Computed values

Compound, System, Functional, Remark, Result
"orthorhombic antipolar Hf0.5Zr0.5O2 (space group No. 61, Pbca) containing holmium on 12.5% of its cation sites and charge-balancing oxygen vacancies on 3.12% of its O sites", "relaxed lattice parameters and positions (zero stress), one Hf14Zr14Ho4O62 SQS, no configurational averaging", r2SCAN+rVV10, -, effective coordination number around Ho 6.7; mean bond distance of Ho to its bonded neighbours 2.285 Å; effective coordination number around Hf 6.6; mean bond distance of Hf to its bonded neighbours 2.125 Å; effective coordination number around Zr 6.6; mean bond distance of Zr to its bonded neighbours 2.142 Å
polar orthorhombic (Pca21) ZrO2 with Ho on 12.5% of the cation sites and compensating vacancies on 3.12% of the O sites, "stress-free, one quasi-random Zr28Ho4O62 cell", r2SCAN+rVV10, a more distorted form of the stress-free polar phase is lower, effective coordination number around Ho 6.8; mean bond distance of Ho to its bonded neighbours 2.297 Å; effective coordination number around Zr 6.5; mean bond distance of Zr to its bonded neighbours 2.137 Å; effective coordination number around O 3.3; mean bond distance of O to its bonded neighbours 2.149 Å